Compound; Symmetry; Case; Functional; Remark; Result; expt.
LaPtGe2; Cmcm; -; DFT (r2SCAN); -; "La rms displacement from equilibrium along a, ⟨u_a²⟩^(1/2), at 298 K 0.081 Å; root-mean-square displacement of lanthanum atoms along b at 298 K 0.081 Å; u_rms,∥c(La, 298 K) 0.083 Å; Pt rms displacement from equilibrium along a, ⟨u_a²⟩^(1/2), at 298 K 0.080 Å; root-mean-square displacement of platinum atoms along b at 298 K 0.077 Å; u_rms,∥c(Pt, 298 K) 0.076 Å"; -
Ba4BiSbO; I4mm; p-type conduction; r2SCAN + spin-orbit coupling; The undoped crystal's own electrons and holes change the coefficient by 10 μV/K or more up to 10¹⁹ per cm³ at 900 K, and the second set's often at heavier doping and lower temperature too. Those values hang on the gap, and on giving electrons and holes the same relaxation time. r2SCAN usually makes a gap too narrow. HSE06 gives these bands a gap of 0.70 eV; "S (600 K, doping 1e+18 cm⁻³) 448 μV/K; S (600 K, doping 1e+19 cm⁻³) 265 μV/K; S (600 K, doping 1e+20 cm⁻³) 106 μV/K; S (600 K, doping 1e+21 cm⁻³) 54 μV/K"; -
SrWO4; Cmc2_1; -; DFT (r2SCAN); has imaginary modes; "electronic contribution to the dielectric constant 4.57; refractive index n 2.14; optical anisotropy Δn 0.183; below-gap reflectance 0.131; electronic polarizability volume 10.5 Å³ per formula unit; maximum polar-mode LO frequency ωLO 914 cm^-1"; SrWO4 (scheelite, I41/a): refractive index = 1.8765 (single crystal, at 808 nm, in the basal plane, minimum deviation prism)
CuMoO4; P-1; -; DFT (r2SCAN); -; "shortest Mo–O distance 1.73 Å; shortest Cu–O distance 1.91 Å"; -
AlPS4; I222; -; r2SCAN+rVV10 and r2SCAN; -; "position of the strongest Raman peak 427 cm^-1; % of total integrated Raman intensity in the dominant peak 53; scattering efficiency of the strongest Raman line 860 ×10⁻⁹ per cm per sr; summed Raman efficiency ΣS_i (all peaks) 1600 ×10⁻⁹ per cm per sr; average electronic dielectric constant 4.00"; -
Cd3BeTe4; P-43m; -; r2SCAN+rVV10; -; ΔEf -0.47 eV per atom; -
MnGeN2; Pna2_1; -; DFT (r2SCAN); -; "N rms displacement from equilibrium along a, ⟨u_a²⟩^(1/2), at 298 K 0.071 Å; root-mean-square displacement of nitrogen atoms along b at 298 K 0.069 Å; u_rms,∥c(N, 298 K) 0.070 Å"; -
Hg2GeSe4; I-4; at 300 K; r2SCAN+rVV10; -; "50% thermal conductivity accumulation frequency at 100 nm grain size 25 cm^-1; 90% thermal conductivity accumulation frequency at 100 nm grain size 52 cm^-1"; -
MnNbO3; P-1; -; r2SCAN+U; -; "avg. on-site spring constant k of Mn 130 N/m; avg. on-site spring constant k of Nb 440 N/m; avg. on-site spring constant k of O 191 N/m"; -
orthorhombic antiperovskite Ca3AsN; -; -; DFT (r2SCAN); -; "temperature coefficient of the conduction band edge at 300 K (fixed lattice) -0.07 meV/K; fixed-lattice zero-point renormalisation of the conduction band edge -51 meV; CBM renormalization at 300 K without thermal expansion -60 meV"; -
YPtGe2; Immm; -; HSE06 + spin-orbit coupling; -; "intrinsic σ/τ along the a axis at 300 K 360 ×10¹⁸ per Ω m s; intrinsic σ/τ along the a axis at 600 K 360 ×10¹⁸ per Ω m s; intrinsic σ/τ along the a axis at 900 K 370 ×10¹⁸ per Ω m s; intrinsic b-axis conductivity per unit relaxation time (σb/τ) at T = 300 K 100 ×10¹⁸ per Ω m s; intrinsic b-axis conductivity per unit relaxation time (σb/τ) at T = 600 K 100 ×10¹⁸ per Ω m s; intrinsic b-axis conductivity per unit relaxation time (σb/τ) at T = 900 K 100 ×10¹⁸ per Ω m s"; -
Na5NpO6; C2/m; -; hybrid DFT (HSE06); -; "electronic contribution to the dielectric constant 3.03; refractive index n 1.74; optical anisotropy Δn 0.024; below-gap reflectance 0.073; electronic polarizability volume 14.8 Å³ per formula unit"; -